[rev-vdW-DF2] BHOC(CH3)(CHC(CH3)(O))/Rh(100) (remark: a bond is so stretched that an adsorbate may be little more than its pieces; some starts fell apart, so it may be short-lived): shortest B–Rh bond length between adsorbate and surface = 2.18 Å, shortest H–Rh bond length between adsorbate and surface = 1.80 Å, shortest C–Rh bond length between adsorbate and surface = 2.16 Å, shortest O–Rh bond length between adsorbate and surface = 2.10 Å, B–O bond length in the adsorbate = 1.39 Å, longest O-C bond length in the adsorbate = 1.46 Å